Computed values

Formula; Space group; System; Functional; Remark; Result
ScAgSe₂; P4̄2₁m; -; DFT (PBEsol); -; min. optical phonon freq. at Γ (imag. as negative) 48.55 cm-1
perovskite Ti₃AlC; -; (001)-plane biaxial strain: +2.4%, cell clamped out of plane; HSE03; -; min. optical phonon freq. at Γ (imag. as negative) 200.4 cm-1
CdI2-type hafnium disulfide; -; +0.75% (0001) biaxial strain; r2SCAN+D3(BJ); -; "min. optical phonon freq. at Γ (imag. as negative) 157.2 cm-1; Tr(κL)/3 at room temperature 12.99 W/mK; in-plane (⊥ c) lattice thermal conductivity at room temperature 18.19 W/mK; lattice thermal conductivity parallel to c (300 K) 2.604 W/mK; κl,avg (300 K, no isotope scattering) 13.09 W/mK"
ZrS₃ (zirconium trisulfide); P2₁/m; under uniaxial strain of -3% in the [010] direction; GFN1-xTB (tight binding); doubtful: it relaxed to a cell whose proportions differ from the given one's by over 8%; min. optical phonon freq. at Γ (imag. as negative) 78.49 cm-1
Mo₃N₂; R3̄m; -; SevenNet-0 (machine-learned potential); -; min. optical phonon freq. at Γ (imag. as negative) 67.72 cm-1
K₂CN₂ (potassium cyanamide); C2/m; -; DFT (PBEsol); -; "min. optical phonon freq. at Γ (imag. as negative) 87.42 cm-1; mean clamped-ion dielectric constant 2.780; orientationally averaged refractive index in the long-wavelength limit 1.667"
Zr2Al; I4/mcm; +4.5% uniaxial strain along [100]; DFT (PBEsol); -; min. optical phonon freq. at Γ (imag. as negative) 64.67 cm-1
ordered Mg₀.₄Zn₀.₆S₀.₈Se₀.₂; I4̄m2; -; r2SCAN+D4; -; "min. optical phonon freq. at Γ (imag. as negative) 59.16 cm-1; mean clamped-ion dielectric constant 4.817; orientationally averaged refractive index in the long-wavelength limit 2.195; optical birefringence (extraordinary minus ordinary) -0.032"
ZrNbGa₂Sb₂; P4mm; -; DFT (r2SCAN); -; min. optical phonon freq. at Γ (imag. as negative) 78.74 cm-1
CeIrSi₃; I4mm; -; DFT (r2SCAN); doubtful; min. optical phonon freq. at Γ (imag. as negative) 112.4 cm-1
SrMoO4; R-3m; on the lattice of SrUO4; PBEsol+U; -; min. optical phonon freq. at Γ (imag. as negative) -376.4 cm-1
CuPbBi; F4̄3m; -; DFT (PBEsol); -; min. optical phonon freq. at Γ (imag. as negative) 71.15 cm-1